Simulation summary

Task: estimate the G0W0 from r2SCAN result for HfGe2O6 (space group P-31m, No. 162) (gap: G0W0).
Answer: theoretical minimum direct G0W0 band gap without excitonic effects 6.76 eV